First-principles data

MoWO6 in P4/n / PBEsol / lattice parameter along the a axis: 5.211 Å / cell length c: 7.940 Å / density ρ: 5.789 g/cm^3 / avg. NN distance rNN: 1.816 Å
TiHfTa2O8 in Immm / PBEsol / magnetic moment: 0.10 μ_B/atom
NbLi3S4 in P-43m, in the Li3CrS4 lattice / HSEsol / computed VBM–CBM gap: 3.69 eV
NbKO3 in P4mm, +2.4% uniaxial deformation along [100], cell otherwise fixed / PBE / computed VBM–CBM gap: 1.41 eV
Rb2AgBiCl6 in P4/mmm / PBE / mean atomic volume: 33.5 Å3/atom
TaAlK4Cl12 in R-3m, (10-10)-plane biaxial strain: +2.4%, cell clamped out of plane / HSE06@PBE / computed VBM–CBM gap: 2.96 eV
CdRbGeAs2 in P-1 / LDA / computed VBM–CBM gap: 0.57 eV
WZrLi2O6 in R3, biaxial ε∥ = -0.5%, (0001) plane / PBEsol / strain perpendicular to the (0001) plane: 0.325 %